DD-r2SCAN gives H at an interstitial site paired with a vacant Si site in zincblende Si0.5Ge0.5 in F-43m, no. 216 (alloy with ordered site occupancies, energetically preferred defect structure taken separately for each charge) (remark: the spin is unsure; not checked against measurements) a transition level above valence band (0/-1) of 0.41 eV, a pressure coefficient of the transition level's height above the valence band (0/-1) of -1 meV/GPa and a pressure coefficient of the transition level's depth below the conduction band (0/-1) of -15 meV/GPa.